Calculated properties

* P3SbY4 (space group #221): r2SCAN+rVV10 (remark: doubtful: it includes the strain energy of another functional's geometry) ΔE_mix vs. Fm-3m YSb and Fm-3m YP 94.81 meV/atom